Calculated properties

[r²SCAN+rVV10] ZnInAlAs₂Te (Cm, No. 8): mass density = 5.13 g/cc, ΔE vs. competing phases = 30 meV per atom, atomisation energy per atom = 3.25 eV/atom
[r²SCAN+rVV10] Ca₂YP (P4/nmm, No. 129): mass density = 2.51 g/cc, ΔE vs. competing phases = 45 meV per atom, atomisation energy per atom = 3.98 eV/atom, N(EF) = 0.62 per eV per atom